Calculated properties

AM05 predicts that Mn_Ru in RuTa₃ in Pm-3n, cubic (substituted fraction x = 1/8) (remark: doubtful: it includes the strain energy of another functional's geometry) has a substitutional energy of 0.86 eV.
HSE06 gives Pd_Ag (next to 8 Ag and 4 Ga) in SnGaAg₆ in P4/mmm, tetragonal (substituted fraction x = 1/24) (remark: doubtful: it includes the strain energy of another functional's geometry) a substitutional energy of -0.87 eV.
PBEsol gives Fe_Co (site 2 of 3) in AlCo₄W in P-3m1, trigonal (substituted fraction x = 1/24) a substitutional energy of -0.12 eV.
r²SCAN predicts that Ga_Pb (site 5 of 5) in Sn₂Pb₅Se₂Te₅ in Cm, monoclinic (substituted fraction x = 1/15) has a substitutional energy of 1.02 eV.
PBEsol predicts that Al_Ge (next to 1 Ga and 2 Ge) in Ga₂Ca₃Ge₄ in C2/m, monoclinic (substituted fraction x = 1/12) has a substitutional energy of 0.42 eV.
HSE06 gives Au_Cd (site 2 of 2) in Zn₃Cd₂MgSe₆ in Cm, monoclinic (substituted fraction x = 1/6) a substitutional energy of 2.64 eV.
r²SCAN predicts that Pd_Ir (13-fold site) in Ir₆Ti₂B in P4/mmm, tetragonal (substituted fraction x = 1/24) has a substitutional energy of 0.45 eV.
SevenNet-0+D3(BJ) (machine-learned potential) predicts that P substituting for Se (site 2 of 4) in In2GaSe2S in P3m1 (1 in 16) has a substitutional energy of 1.52 eV.
TM gives Re_Nb in niobium monosulfide in P3m1, trigonal (substituted fraction x = 1/18) (remark: doubtful: it includes the strain energy of another functional's geometry) a substitutional energy of 3.04 eV.
r²SCAN gives Cd_Ta in A15 SnTa₃ (substituted fraction x = 1/24) a substitutional energy of 1.08 eV.
HSE06 predicts that I_S (site 2 of 3) in ordered PbS₀.₈₇₅Se₀.₁₂₅ in Cmmm, orthorhombic (substituted fraction x = 1/14) (remark: doubtful) has a substitutional energy of 0.99 eV.
r2SCAN+SOC gives Al_Ta in alpha-tantalum hemicarbide (substituted fraction x = 1/18) a substitutional energy of 1.88 eV.
PBEsol gives Sc_Hf in AgPd₂Hf in P4/mmm, tetragonal (substituted fraction x = 1/8) a substitutional energy of -0.40 eV.
r²SCAN gives Zn_Al in AlCd₂LiSe₄ in I-4, tetragonal (substituted fraction x = 1/5) a substitutional energy of 2.25 eV.
r²SCAN gives Sn substituting for Ti (next to 6 N) in TiMoCN in P-3m1 (1 in 8) a substitutional energy of 6.33 eV.
PBEsol predicts that Cd_Zn in Zn₂AgY₅ in Fmmm, orthorhombic (substituted fraction x = 1/8) has a substitutional energy of 0.21 eV.
PBEsol predicts that Lu_Zr in magnesium hexafluorozirconate in Fm-3m, cubic (substituted fraction x = 1/4) has a substitutional energy of 3.95 eV.
PBEsol gives Lu_Ca in CrCaF₅ in C2/c, monoclinic (substituted fraction x = 1/4) a substitutional energy of -0.22 eV.
r2SCAN+rVV10+SOC gives Se_Te (site 1 of 3) in MoW₃S₅Te₃ in P3m1, trigonal (substituted fraction x = 1/9) a substitutional energy of -0.96 eV.
r2SCAN+D3(BJ) predicts that Cl substituting for Se (site 4 of 4) in Pt3TeSSe4 in P3m1 (1 in 16) has a substitutional energy of 0.42 eV.
PBEsol predicts that Mo_Cr in Ag₂Pd₉Cr in P4/mmm, tetragonal (substituted fraction x = 1/4) (remark: not the ground state; doubtful) has a substitutional energy of -0.60 eV.
MACE-MPA-0 (machine-learned potential) predicts that Ti_Mn in manganese ditelluride in P-3m1, trigonal (substituted fraction x = 1/9) (remark: doubtful: it includes the strain energy of another functional's geometry) has a substitutional energy of -1.20 eV.
TPSS gives Se_Te in TaSiTe in P4/nmm, tetragonal (substituted fraction x = 1/8) (remark: doubtful: it includes the strain energy of another functional's geometry) a substitutional energy of -0.59 eV.
r²SCAN gives Ni substituting for Ir in NaPbIrH6 in F-43m (1 in 4) a substitutional energy of 2.71 eV.
LDA gives In_Sn (next to 3 S) in ordered SnS₀.₅Se₀.₅ in R3m, rhombohedral (substituted fraction x = 1/14) (remark: doubtful: it includes the strain energy of another functional's geometry) a substitutional energy of -0.01 eV.
AM05 predicts that Co_Au (site 4 of 4) in In₂CuAu₉ in P4/mmm, tetragonal (substituted fraction x = 1/18) (remark: doubtful: it includes the strain energy of another functional's geometry) has a substitutional energy of 1.08 eV.
HSE06 predicts that Bi substituting for Ge in Li2ZnGeS4 in Pc (1 in 4) has a substitutional energy of 2.02 eV.
r2SCAN+SOC gives Nb_Ti in TiCaSb₂ in R-3m, rhombohedral (substituted fraction x = 1/7) (remark: doubtful: it includes the strain energy of another functional's geometry) a substitutional energy of 1.12 eV.
rev-vdW-DF2 gives Pb substituting for Al in LiZn2AlO4 in I-42m (1 in 5) (remark: doubtful: it includes the strain energy of another functional's geometry) a substitutional energy of 6.56 eV.
MS0 predicts that Pb_Sn (site 1 of 2) in Sn₃Pd₁₂Mo in P4/mmm, tetragonal (substituted fraction x = 1/6) (remark: doubtful: it includes the strain energy of another functional's geometry) has a substitutional energy of 1.14 eV.
HSE06+D3(BJ) gives N_S (site 3 of 5) in W₃NbS₅Te₃ in P3m1, trigonal (substituted fraction x = 1/15) (remark: doubtful: the cell isn't fully relaxed) a substitutional energy of 2.33 eV.
optPBE-vdW gives Ir substituting for Ga in FeCo2Ga in Fm-3m (1 in 8) (remark: doubtful: it includes the strain energy of another functional's geometry) a substitutional energy of 1.42 eV.